HSE06 hybrid DFT gives C2 K1 Lu1 O6 (C2/c, monoclinic) a theoretical least direct gap of 6.44 eV and a theoretical band gap with spin-orbit coupling of 6.44 eV. r²SCAN+rVV10 gives C4H10Cl4S2Te (P21, monoclinic) a theoretical least direct gap of 2.63 eV and a theoretical band gap with spin-orbit coupling of 2.38 eV. HSE06 hybrid DFT predicts that Ag1 Br8 Ce1 H2 (P-1, triclinic) has a theoretical least direct gap of 1.16 eV. r²SCAN+rVV10 gives C15H15I2NO4S2 (P-1, triclinic) a theoretical least direct gap of 3.01 eV and a theoretical band gap with spin-orbit coupling of 2.99 eV.